## CdS4Sc2 [Fd-3m]
PET-MAD-S 1.6+D3(BJ) (machine-learned potential) results
ΔEf: -1.93 eV per atom

## GaSe4Ta [P2/m], +3% [001] uniaxial strain
revPBE results
D(E) averaged from about 0.2 eV below to about 0.2 eV above EF: 0.295 states/eV per atom